First-principles data

r2SCAN+rVV10 run on Ag (111) (Fm-3m) on a ScTaO4 (010) (P2/c) substrate finished: shortest interatomic distance across the interface = 2.43 Å, interface dipole (ID) = 0.518 eV
r2SCAN+rVV10 run on SrAu2O4 (110) (I4_1/a) on a SiO2 (101) (P4_12_12) substrate finished: shortest interatomic distance across the interface = 1.59 Å, interface dipole (ID) = -0.857 eV
r2SCAN+rVV10 run on Co2Si (001) (Pnma) on a LaYO3 (001) (Pnma) substrate finished: shortest interatomic distance across the interface = 1.74 Å
r2SCAN+rVV10 run on Au (100) (Fm-3m) on a SrZn2P2 (0001) (P-3m1) substrate finished: shortest interatomic distance across the interface = 2.53 Å, interface dipole (ID) = 0.844 eV
r2SCAN+rVV10 run on Hf2Ge (101) (I4/mcm) on a MgAl2C2 (10-11) (P-3m1) substrate finished: shortest interatomic distance across the interface = 2.30 Å, interface dipole (ID) = 0.668 eV
r2SCAN+rVV10 run on P-6m2 MoP(10-10) on Pn-3m Ag2O(100), fit 3 finished: shortest interatomic distance across the interface = 1.55 Å
r2SCAN+rVV10 run on TiN (100) (Fm-3m) on a GdTaO4 (010) (P2/c) substrate finished: shortest interatomic distance across the interface = 2.16 Å, interface dipole (ID) = -0.502 eV
r2SCAN+rVV10 run on Im-3m Mo(100) on R-3c Al2O3(01-12) finished: shortest interatomic distance across the interface = 2.19 Å, interface dipole (ID) = 0.593 eV
r2SCAN+rVV10 run on NiB (111) (Cmcm) on a LiF (100) (Fm-3m) substrate finished: shortest interatomic distance across the interface = 2.71 Å, interface dipole (ID) = 0.688 eV
r2SCAN+rVV10 run on P4/nmm LaOF(001) on P-43m Cu3NbSe4(100) finished: shortest interatomic distance across the interface = 1.95 Å
r2SCAN+rVV10 run on MgPd (110) (Pm-3m) on a Ge (110) (Fd-3m) substrate finished: shortest interatomic distance across the interface = 2.48 Å, interface dipole (ID) = -0.626 eV
r2SCAN+rVV10 run on Nb (110) (Im-3m) on a Li2CN2 (101) (I4/mmm) substrate finished: shortest interatomic distance across the interface = 2.34 Å, interface dipole (ID) = 2.51 eV
r2SCAN+rVV10 run on TaP (103) (I4_1md) on a CaF2 (111) (Fm-3m) substrate finished: shortest interatomic distance across the interface = 2.07 Å, interface dipole (ID) = 1.35 eV
r2SCAN+rVV10 run on Nb5Ge3 (110) (I4/mcm) on a Ca2Al2O5 (010) (Ima2) substrate finished: shortest interatomic distance across the interface = 2.03 Å, interface dipole (ID) = 0.853 eV
r2SCAN+rVV10 run on Bi3Se4 (0001) (R-3m) on a Sr3Ti2O7 (001) (I4/mmm) substrate finished: shortest interatomic distance across the interface = 3.22 Å, interface dipole (ID) = 0.943 eV
r2SCAN+rVV10 run on R-3c LaAlO3(01-12) on Fm-3m TmN(100) finished: shortest interatomic distance across the interface = 2.19 Å
r2SCAN+rVV10 run on Au (111) (Fm-3m) on a Ca2Ge (011) (Pnma) substrate, fit 2 finished: shortest interatomic distance across the interface = 2.53 Å, interface dipole (ID) = 2.72 eV
r2SCAN+rVV10 run on Fm-3m ScSb(100) on Pa-3 PtP2(100) finished: shortest interatomic distance across the interface = 2.57 Å, interface dipole (ID) = -1.11 eV
r2SCAN+rVV10 run on Pd2Si (0001) (P-62m) on a WS2 (0001) (P6_3/mmc) substrate finished: shortest interatomic distance across the interface = 2.42 Å, interface dipole (ID) = 0.178 eV
r2SCAN+rVV10 run on TiN (100) (Fm-3m) on a LaN (100) (Fm-3m) substrate finished: shortest interatomic distance across the interface = 1.89 Å, interface dipole (ID) = 0.610 eV
r2SCAN+rVV10 run on Pt (100) (Fm-3m) on a RuSb2 (010) (Pnnm) substrate finished: shortest interatomic distance across the interface = 2.54 Å, interface dipole (ID) = 1.09 eV
r2SCAN+rVV10 run on P63/mmc Ti(0001) on Fm-3m Rb2PbCl6(111) finished: shortest interatomic distance across the interface = 2.43 Å, interface dipole (ID) = -0.194 eV
r2SCAN+rVV10 run on Lu (0001) (P6_3/mmc) on a Ge (111) (Fd-3m) substrate finished: shortest interatomic distance across the interface = 2.80 Å, interface dipole (ID) = -1.28 eV
r2SCAN+rVV10 run on Im-3m V(100) on I4/mmm Sr2TiO4(001), fit 2 finished: shortest interatomic distance across the interface = 1.86 Å, interface dipole (ID) = 2.87 eV